DFT results

| formula | theory | entropy of activation at 298 K and 1 bar (singlet pathway, from separated reactants) [J/(mol K)] | ZPVE term in the enthalpy barrier for the singlet channel with respect to infinitely separated reactants [kJ/mol] |
|---|---|---|---|
| the gas-phase protolysis SiF4 + H2O2 → SiF3OOH + HF | ωB97X-D3(BJ) | -146.8 | -3.9 |